Crystal  Symmetry  Functional  Vibrational free energy F<sub>vib</sub> at T = 50 K [meV per atom]  Vibrational free energy F<sub>vib</sub> at T = 100 K [meV per atom]  Vibrational free energy F<sub>vib</sub> at T = 200 K [meV per atom]  Vibrational free energy F<sub>vib</sub> at T = 298 K [meV per atom]  Vibrational free energy F<sub>vib</sub> at T = 600 K [meV per atom]  Vibrational free energy F<sub>vib</sub> at T = 1000 K [meV per atom]
CrTeSe<sub>4</sub>  C2/m  r²SCAN+rVV10  27  22  1  -31  -175  -424
MgZrPd<sub>2</sub>Bi<sub>2</sub>  I-42d  r²SCAN  24  19  -5  -39  -190  -450
indium monoselenide  Pmmn  r²SCAN+rVV10  19  11  -18  -60  -231  -518
SrLaNiRuO<sub>6</sub>  Pc  r²SCAN+U  59  57  46  28  -66  -248